First-principles data

crystal, space group, method, remark, result
Mg-Hf-Ni compound Mg3Hf2Ni2, "Cmmm, No. 65", r²SCAN, -, formation energy -0.3 eV per atom
FeCoGa, P-3m1, r²SCAN, -, bulk modulus 156 GPa
Cu2MgGeTe4(112) surface, "I-42m, No. 121", r²SCAN, may be polar, surface energy 0.4 J/m²
AgAlSeS, "Pmm2, No. 25", AFQMC on cohesion (against r2SCAN+rVV10), -, correction by AFQMC to the cohesive energy -0.11 eV per atom